When a Ga atom (with a share of the trapped electrons; neighbours O at 1.84, 1.90 and 1.96 Å; nearest metal Ga at 2.46 Å; 4.71 Å from the defect) at an O vacancy holding one H (charge -1; as H on metal; the missing O was bonded to 3 Ga; nearest metals Ga at 1.7 Å, Ga at 1.8 Å, Ga at 2.5 Å, Ga at 3.0 Å and Ga at 3.7 Å) in non-crystalline Ga2O3 is calculated with HSE06 on r2SCAN geometries (remark: such values missed their lab check; a learned potential made the glass; metals trap two of the electrons, and in HSE06 such forms are almost never as stable as charge +1), the C_Q(⁷¹Ga) is 28.9 MHz and the η (EFG) is 0.63. We ran HSE06 on r2SCAN geometries on a Ga atom (neighbours O at 1.81, 1.84 and 1.85 Å; nearest metal In at 2.83 Å; 1.6 Å from the defect) at an O vacancy (charge +1; the missing O was bonded to 2 In and 1 Ga; nearest metals Ga at 1.6 Å, In at 2.0 Å, Zn at 3.2 Å, Zn at 3.3 Å and In at 3.3 Å) in amorphous phase of In-Ga-Zn-O with 5:1:6 cation stoichiometry (remark: not checked against measurements; a learned potential made the glass; this method's Ga and In couplings were 30 to 70% too small in two measured radicals; the isotropic part lacks core polarization; this form is never the stable one in HSE06) and found that its ⁶⁹Ga Fermi-contact hyperfine constant is 678 MHz, its smallest-magnitude ⁶⁹Ga A-tensor principal value is 616 MHz, its intermediate-magnitude ⁶⁹Ga A-tensor principal component is 620 MHz and its ⁶⁹Ga hyperfine tensor eigenvalue of greatest magnitude is 797 MHz. We ran LAK on r2SCAN geometries on an O atom (bonded to 3 In; to 3 In and 1 Zn without the defect; 2.07 Å from the defect) at an O vacancy (charge +2; the missing O was bonded to 4 In; nearest metals In at 2.4 Å, In at 2.4 Å, In at 2.5 Å, In at 2.7 Å and Zn at 3.0 Å) in non-crystalline In-Zn oxide of metal composition In:Zn = 1:2 (remark: such values missed their lab check; a learned potential made the glass; the structure isn't a minimum in HSE06) and found that its oxygen-17 quadrupolar coupling C_Q is 3.53 MHz. We ran ωB97M-V/C-PCM//B3LYP-D4 on aqueous-phase scission of the germanium–silicon bond in GeH3-SiH3 (a molecular model for SiGe) by the OH⁻ ion (microsolvated by 3 additional H2O, c(etchant) = 1 mol/L, direct path without an adduct) (remark: this method missed its lab check; the change with temperature is unreliable; ωB97M-V's barriers for Ge and SiGe are far above those from measured etch rates) and found that its log10 of the Eyring rate constant per bond (s⁻¹) at 80 °C and 1 M etchant is -4.5. We ran LAK on r2SCAN geometries on an O atom (bonded to 3 In and 1 Ga; 3.44 Å from the defect) at interstitial H (charge -1; as a hydroxyl; nearest metals Ga at 2.5 Å, In at 2.6 Å, Zn at 2.8 Å, Zn at 2.9 Å and In at 3.1 Å) in amorphous InGaZnO4 (remark: such values missed their lab check; a learned potential made the glass; it may ionize in a larger cell; metals trap two of the electrons, and in HSE06 such forms are almost never as stable as charge +1) and found that its oxygen-17 quadrupolar coupling C_Q is 2.69 MHz. We ran PBEsol on r2SCAN geometries on slip by 1/2[1-10] on the (110) plane in cubic GaAs (F-43m) (remark: not checked against measurements) and found that its unstable stacking fault energy γ_usf with in-plane relaxation also allowed is 1284 mJ/m². We ran LAK + Boltzmann transport on the Si-terminated (111) surface of fluorite CoSi2 after random deposition of 8.2 C atoms/nm² and annealing (average of 2 samples, as-cut top layer 0.77 Å above the next (Co) layer, surface cell area 147 Å²) (remark: the same calculation in r2SCAN missed its lab check on pure metals) and found that its diffuse scattering fraction 1 - p (0 for specular scattering) is 0.792 and its (ρ_film − ρ0)·t/2 for a thick film with two identical surfaces is 15.08 μΩ cm nm. We ran r2SCAN+rVV10 on the reaction Si-O + NH3 → Si-NH2 + H-O of one molecule with one Si-O bond in amorphous Al2SiO5 (at one 1.61 Å bond picked as typical, with the attacked Si bonded to 4 O, and the leaving O to 1 Si and 1 Al at an angle of 150° to the bond, in the product) (remark: a learned potential made the glass; other bonds change too; the attacked bond doesn't fully break) and found that its distance between the attacked Si and the leaving O is 1.82 angstrom, its Si(attacked)–N(molecule) distance is 1.92 angstrom, its internuclear distance r from the transferred H to the N of the attacking molecule is 3.27 angstrom and its distance between the leaving O and the transferred H is 1.00 angstrom. We ran HSE06 on r2SCAN geometries on an O atom (bonded to 1 Ga and 3 Zn; 3.39 Å from the defect) at an O vacancy (charge +2; the missing O was bonded to 1 Ga and 2 Zn; nearest metals Zn at 2.4 Å, Zn at 2.5 Å, Ga at 2.7 Å, In at 2.9 Å and Ga at 3.4 Å) in amorphous In-Ga-Zn oxide (In:Ga:Zn = 5:1:3) (remark: such values missed their lab check; a learned potential made the glass; the sign means little, as η is near 1) and found that its oxygen-17 quadrupolar coupling C_Q is -1.93 MHz. We ran RPBE//rev-vdW-DF2 on CO adsorbed on Al-terminated RuAl(100) precovered with 5.6 I per nm² (lateral cell area: 1.07 nm²) (remark: the same calculation in rev-vdW-DF2 missed its lab check on clean surfaces; the surface itself rearranges) and found that its adsorption energy, with more negative values meaning stronger binding is -0.44 eV and its change in E_ads with respect to the pristine surface (positive = less strongly bound) is 0.15 eV. When Si-C bond breaking by acid hydrolysis (H3O⁺, aqueous) in the Si(OSiH3)2(OH)-CH3 cluster model of a low-dielectric-constant organosilicate (explicit solvation by 3 extra waters, 1 molar etchant, dissociative channel) is calculated with ωB97M-V/SMD//B3LYP-D4 (remark: this method missed its lab check; no saddle was found, so a constrained structure stands in for it; in ωB97M-V/SMD it lies below a neighboring minimum, so is no barrier from that side; probably too high, as the hydronium must stay beside the bond), the Gibbs energy of the third transition state relative to the separated reactants (Si-O forms, Si-C breaks and H transfer, 25 °C) is 182.4 kJ/mol. When atomic chlorine adsorbed on the aluminum-terminated (110) surface of Al3Ta (chlorine in the energetically favored site, area density 1.4 nm⁻²) is calculated with RPBE on rescaled rev-vdW-DF2 geometries (remark: the same calculation in rev-vdW-DF2 missed its lab check on pure metals), the adsorption energy (Cl taken from gaseous HCl minus ½ H2, negative if exothermic) is -1.26 eV.